## 1L HfSe2 in contact with Rh(111)
r2SCAN+rVV10 with HSE06 band edges results
remark: this method failed a lab check: a barrier's change between two contacts, against spectra
electron Schottky barrier: 0.34 eV
hole Schottky barrier: 0.796 eV

## 1L antimonene in contact with Tl(0001)
r2SCAN+rVV10 with HSE06 band edges results
remark: this method failed a lab check: a barrier's change between two contacts, against spectra
electron Schottky barrier: 0.535 eV
hole Schottky barrier: 0.935 eV

## AuCu on a H-terminated diamond(110) substrate
r2SCAN with HSE06 band edges results
remark: this method failed its lab check
electron Schottky barrier: 4.89 eV
hole Schottky barrier: 0.41 eV

## MoRh3 on a Ge(001) substrate
r2SCAN with HSE06 band edges results
remark: this method failed its lab check
electron Schottky barrier: 0.65 eV
hole Schottky barrier: 0.01 eV

## NiSi2(111)/LuN(100) interface
r2SCAN+rVV10 with HSE06 band edges results
remark: this method failed a lab check: a barrier's change between two metals on one substrate
electron Schottky barrier: -0.12 eV
hole Schottky barrier: 1.18 eV

## Ag(001)/rock salt-structured KBr(001) stack
r2SCAN+rVV10 with HSE06 band edges results
electron Schottky barrier: 2.12 eV
experiment: Ag on KBr: Schottky barrier for electrons 4.3 eV (single crystal, evaporated Ag contact, photoelectric threshold and Fowler analysis, internal photoemission)

## VRh3 on 3C-SiC(001)
r2SCAN with HSE06 band edges results
remark: this method failed its lab check
electron Schottky barrier: 0.76 eV
hole Schottky barrier: 1.47 eV

## HfPd3 on a ZnS(110) substrate
r2SCAN with HSE06 band edges results
remark: this method failed its lab check
electron Schottky barrier: 1.53 eV
hole Schottky barrier: 1.83 eV